Calculated properties

Crystal & Space group & System & Functional & Remark & Result \\
\hline
3C-silicon carbide & - & Be(Si) center, 3C polytype, charge 0, spin 1, about C2v symmetry, nucleus: Si with 4 C at 1.87 to 1.90 Å, 1.87 Å from the atom with the most spin, mean of 4 alike & PBEsol on HSE06 geometries & the isotropic part lacks core polarization & isotropic hyperfine interaction with the ²⁹Si nucleus 7.48 MHz; axial component b of the ²⁹Si hyperfine tensor (A∥ = a + 2b) -0.41 MHz \\
beta-gallium oxide & C2/m & V(Ga)-Hf(Ga), on the Ga site with 4 O neighbours at a mean 1.84 Å and the Ga site with 4 O neighbours at a mean 1.84 Å, net spin 2 μB at charge +2 and 1 μB at charge +1 & HISS & one charge is never the lowest (negative U); the pair isn't bound at some charges; one vibration describes it poorly; such values missed their lab check & Huang–Rhys factor in charge state +2, starting from the geometry of charge state +1 75; effective vibrational quantum ħΩ at charge +2 along the generalized coordinate Q between charge states +2 and +1 20 meV; Huang–Rhys factor in charge state +1, starting from the geometry of charge state +2 82; effective vibrational quantum ħΩ at charge +1 along the generalized coordinate Q between charge states +2 and +1 31 meV; emission FWHM at 0 K for electron capture in charge state +2 0.53 eV \\
amorphous W4N with one added V atom & - & relaxed from the largest voids, mean over sites & RPBE on r²SCAN geometries & not checked against measurements; a learned potential made the glass & solution energy relative to bulk V 0.11 eV \\
orthorhombic Si2N2O (disilicon dinitride oxide) & Cmc21 & C(N)-C(N), in its lowest form at each charge & DD-r²SCAN & not checked against measurements & defect relaxation volume in charge state +2 at EF = E_VBM 3.4 Å^3; relaxation volume of the defect with charge +2, electron chemical potential at the CBM 23.7 Å^3; biaxial strain coefficient of the formation energy ((001) plane, tensile strain positive) in charge state +2, Fermi energy at the valence-band maximum 122 meV/%; strain derivative of the defect formation energy under uniaxial tension along [100], charge state +2, Fermi level at the VBM -26 meV/% \\
Si(100)(2×1) with 0.5 ML OH and 0.5 ML H paired on each dimer, with OH confined to one side of the row & - & N atom (in a molecule with no bond to the surface; bonded to H, C and N; donating an H bond to O) of intact adsorbed 1,2,4-triazole, coverage 0.85 per nm² & r²SCAN on r²SCAN+rVV10 geometries & the surface is metastable, as it has a lower form & atoms-in-molecules (AIM) charge on N in the ground state -0.94 e; Bader charge of N with the core hole (hole charge included) -0.98 e; increase in the adsorbate's Bader electron population with the core hole (an overestimate of the charge transfer) 0.11 \\
wurtzite aluminum nitride & - & Zr(Al)-S(N), charge 0, spin 1, about C3v symmetry, nucleus: Zr with 4 N at 2.12 to 2.46 Å and 1 S at 2.43 Å, part of the defect and with the most spin & HSE06 & hardly checked against measurements for such a metal; the orbital term is left out, and may be large; the isotropic part lacks core polarization & b(⁹¹Zr) (axial hf coupling, A∥ = a + 2b) -7.58 MHz \\
defect complex of C_O and F near the interface of amorphous Al2O3 on amorphous InGaZnO4 & - & 1.2 Å into the amorphous InGaZnO4 from interface 1 & HSE06 & one site in one model; one charge is only metastable; the glass itself may hold the carrier; includes a wider rearrangement of the stack; its depth differs with its charge; this method missed its lab check & Fermi level above the amorphous InGaZnO4 VBM at which charge states 0 and -1 have equal formation energy 3.07 eV \\
α-germanium & - & Hg(Ge) center, in its lowest form at each charge & DD-r²SCAN & - & defect relaxation volume in charge state -2 at EF = E_VBM 12.1 Å^3; relaxation volume of the defect with charge -2, electron chemical potential at the CBM -3.3 Å^3; biaxial strain coefficient of the formation energy ((001) plane, tensile strain positive) in charge state -2, Fermi energy at the valence-band maximum -73 meV/%; strain derivative of the defect formation energy under uniaxial tension along [110], charge state -2, Fermi level at the VBM -36 meV/% \\
added Re atom in a-Ta75Si25 & - & relaxed from the largest voids, mean over sites & PBEsol on r²SCAN geometries & the same calculation in r2SCAN missed its lab check; a learned potential made the glass; some hops don't start from their lowest state; single hops understate the barrier to diffusion & Em of the easiest single hop 0.97 eV; transition-state solution energy for the easiest hop, relative to bulk rhenium 2.06 eV \\
clean (-111) face of HfO2 in the monoclinic phase & - & Si atom (bonded to 2 H and N, and to O of the surface) of intact adsorbed trisilylamine, coverage 0.76 per nm² & HSE06 ΔSCF on r²SCAN+rVV10 geometries & its lab check passed, but had no case like this; at best metastable, as a reacted form is lower & Si 2p3/2 core-level binding energy (CLBE, from the surface's pre-adsorption vacuum level, aligned to one measured peak) 106.17 eV \\
chlorinated α-Al2O3(0001), with 5.1 terminal Cl and 5.1 bridging OH per nm² & - & recoil ejection of Cl from the surface, kick along the outward normal to the Cl atom, which has 1 Cl-Al bond to the surface and is outermost, 1.37 nm² cell at 0 K & r2SCAN & not checked against measurements & unrelaxed removal energy of neutral Cl (all atoms fixed) 5.39 eV \\
amorphous InGaZnO4 & - & interstitial H (charge 0; as H on metal; nearest metals Zn at 1.8 Å, Zn at 2.7 Å, Ga at 3.0 Å, Ga at 3.3 Å and Ga at 3.3 Å) & HSE06 & not checked against measurements; a learned potential made the glass & energy of this form relative to the mean of the charge states either side, positive when it is never stable, counting only the hydride at -1 1.95 eV \\
β-Si3N4 & P63/m & Ge on Si's site next to Si on N's site, in its lowest form at each charge & HSE06 & not checked against measurements & minimum eigenvalue of the elastic dipole tensor P(q = -1), electron chemical potential at the VBM (positive for a defect that expands the host) 3.8 eV; intermediate principal double-force moment of the defect (elastic dipole, positive = expansive), charge -1, Fermi level at the top of the valence band 24.3 eV; maximum eigenvalue of the elastic dipole tensor Pij for q = -1 and EF = E_VBM (positive = expansive) 32.1 eV \\
Ni(CH2CHCH2)2* → Ni(CH2CHCH2)* + CH2CHCH2* on Si-terminated NiSi2(111) with 2.6 N(CH3)2 nm⁻² preadsorbed & - & 1.15 nm² cell & harmonic transition-state theory on rev-vdW-DF2 & this method missed its lab check on clean surfaces' barriers; may be too fast, as any rise to the separated fragments isn't counted & log10 of the rate constant of the forward reaction in s⁻¹ at 200 °C 9.7; log10 of the rate constant of the forward reaction in s⁻¹ at 300 °C 10.4; log10 of the rate constant of the forward reaction in s⁻¹ at 400 °C 10.8; log₁₀ of the reaction probability per gas-surface collision at 300 °C, without blocking by the layer 0.0 \\
HI(ads) on Ru(0001) at a preadsorbed DMBD coverage of 1.3 nm⁻² & - & 1.59 nm² cell, dmbd: 2,3-dimethylbutadiene & optB88-vdW//rev-vdW-DF2 & the same calculation in rev-vdW-DF2 missed its lab check on clean surfaces & adsorption energy, with more negative values meaning stronger binding -0.77 eV \\
zinc-blende gallium arsenide & F-43m & vanadium substituting for Ga, charge -1, spin 3/2, about C3v symmetry, nucleus: V with 4 As at 2.50 to 2.51 Å, part of the defect and with the most spin & r²SCAN on HSE06 geometries & - & Voronoi atomic spin population ρ 2.677 electrons \\
Zn-Hf codoped zincblende Al0.75Sc0.25N with 8.33% and 8.33% of the cations replaced, respectively & - & stress-free, one quasi-random Al28Sc12Hf4Zn4N48 cell & LDA & the same calculation in HSE06 missed its lab check & calculated bandgap energy (counting any defect levels) 1.90 eV \\
BN & F-43m & Pb on B's site & HSE06 & not converged with the cell's size; this method missed its lab check on levels & FWHM at 300 K of the luminescence from hole capture by a centre of charge 0 0.67 eV \\
the reaction Mo((CH3)3CN)2Cl2* → Mo(CH3C(CH2)(CH3)N)((CH3)3CN)Cl2* + H* on Mo(110) precovered with 11.4 O per nm² & - & 1.75 nm² cell & rev-vdW-DF2 & this method missed its lab check on clean surfaces' barriers; the layer rearranges into a higher form than its reference, and a lower one may exist; it may split as it lands; the layer has a lower arrangement that the search missed; the barrier may be too high, as the path starts above the reactants' lowest state & activation energy (Ea) relative to the adsorbed reactant state 1.60 eV \\
the reaction Rh(acac)3* → Rh(acac)2* + acac* on Al/Rh-terminated RhAl(110) & - & acac: acetylacetonate & rev-vdW-DF2 & this method missed its lab check; the barrier may be far too high, as the path may not begin at the reactant's lowest pose; DFT didn't follow the whole path & activation energy (Ea) relative to the adsorbed reactant state 1.12 eV \\
paraguanajuatite (bismuth selenide) & - & H(Se) center, on the 6c site with 3 Bi neighbours at a mean 2.85 Å & DD-RSH-CAM & - & d_min(H–Bi), q = +1 1.89 Å; distance of the H atom from the lattice site, charge +1 0.96 Å \\
the gas-phase protolysis Ti(N(CH3)2)3Cp + N2H4 → Ti(N(CH3)2)2(NH2NH)Cp + HN(CH3)2 & - & - & ωB97X-D3(BJ) & - & length of the new titanium–nitrogen bond in the first reaction product 1.95 Å; Mayer bond order (MBO) of the newly formed Ti–N bond in the first product 1.37; q_Ti (Hirshfeld, product 1) 0.40 e; interatomic distance R(H-N) of the newly created bond in the second product 1.01 Å; Mayer bond order of the second product's new hydrogen–nitrogen bond 0.98 \\
InN(0001) 2×2 (N adatoms, H-covered) & - & reaction AlCl3(g) + H* → AlCl2* + HCl(g) (exchange with a surface group; the molecule's Cl atom bonds to the surface group's H atom, and the rest of the molecule stays on the surface) at a surface N adatom, 1.30 nm² cell & RPBE//r²SCAN+rVV10 & not checked against measurements & adsorption energy of the reactant before it reacts (negative values mean binding) -2.00 eV; E(separated products) − E(separated reactants) 0.63 eV; product-complex energy relative to the separated reactants (products adsorbed, not yet desorbed) 0.58 eV; E_des of the gaseous product 0.05 eV \\
hydroxylated rutile SnO2(110), with 4.7 terminal OH and 4.7 bridging OH per nm² & - & Ga atom (in C2H6Ga; bonded to 2 C, and to 2 O of the surface) of the adsorbed product of the step O-H* + GaMe3 → O-GaMe2* + CH4, coverage 0.78 per nm² & PBEsol ΔSCF on r²SCAN+rVV10 geometries & its lab check passed, but had no case like this; its calibration, in a metal, may not carry over; the product may have lower forms & Ga 2p3/2 core-level binding energy (CLBE, from the surface's pre-adsorption vacuum level, aligned to one measured peak) 1122.07 eV \\